First-principles data

crystal  symmetry  case  method  heat of formation [eV per atom]
U3Cu4P4N2  #139  -  r²SCAN  -0.94
CrFe2Co2B5  P21/m  -  r²SCAN  -0.28
C2H2NBr2  #2  -  r2SCAN+D4  0.01
MnFeGe  #129  -  GGA-PBE  -0.09
ZnMn4O8  #8  -  r2SCAN+U  -1.90
Ag2PdI6  P-31m  -  r2SCAN+rVV10  -0.16
NaEuGaF6  #143  -  r2SCAN+rVV10  -3.38
K2LaBiTe4  P2/m  -  HSE  -1.19
Lu2NbO5(OH)  #3  spin-restricted  r²SCAN  -3.16
ordered RbFe2Se1.5S1.5  #6  -  r2SCAN+rVV10  -0.86
Lu3Mn3Ga2Si  #189  -  r²SCAN  -0.54
ordered K0.5Na0.5Pt2Si  #123  spin-restricted  r²SCAN  -0.42
SrMnFe3O7  #9  -  r2SCAN+U  -2.02
NaGaH4  #152  -  r²SCAN  -0.16
PbBiCu4FeS6  #26  -  r²SCAN  -0.42
Ti13Al3H4  Im-3m  -  r²SCAN  -0.32
CaPt(CN)2  C2/m  -  GGA-PBEsol  -0.31
K2PbO2  #8  -  r²SCAN  -1.35
Cu2VO3(PO4)  #8  -  GGA-PBEsol  -1.66
ordered Cs0.5Rb0.5Au  #59  -  GGA-PBE  -0.28
VReRuGe  #216  -  r²SCAN  -0.27
CoMnS2  #26  -  r²SCAN  -0.79
CaAl2Se4  I-4  -  GGA-PBE  -1.17
Cs3Bi2I6Cl3  P-3m1  -  r²SCAN  -1.30